elementary step N$_2$O* → NO* + N* on Mo(110) precovered with 2.3 cyclopentadienyl groups per nm², supercell area of 1.75 nm² by harmonic transition-state theory on rev-vdW-DF2 (remark: this method missed its lab check on clean surfaces' barriers) => log10 of the backward rate constant in site⁻¹ s⁻¹ at 300 °C and unit coverages -8.2, log10(reaction probability per collision from the gas) at 300 °C, site blocking by the layer ignored 0.0